{"formula": "model SiOCH: methylated a-SiO2, 2.8 Si-CH3 nm⁻², 1.4 OH nm⁻²", "case": "reaction OctPO3H2 → C8H18O3P* + H* (by O-H scission, opening one of the surface's Si-O bonds; OctPO3H2 = octylphosphonic acid), A = 2.90 nm², P = 10 Pa", "xc": "transition-state theory on ωB97M-V//r²SCAN+rVV10", "remark": "r2SCAN+rVV10 missed its lab check on sticking probabilities; one patch of a glass that a learned potential made; the product can fall back, so it assumes a further step that takes 1 s; the slab may have a lower form; with estimated vibrations", "log10 of the net rate per site in s⁻¹ at 150 °C, ignoring competing reactions": -14.8, "log10 of the net rate per site in s⁻¹ at 250 °C, ignoring competing reactions": -15.0, "log10 of the net rate per site in s⁻¹ at 350 °C, ignoring competing reactions": -15.6, "log10 of the net rate per site in s⁻¹ at 450 °C, ignoring competing reactions": -15.9}